Zn2Mn3O8 in C2/m / HSE06 / calculated energy gap: 3.06 eV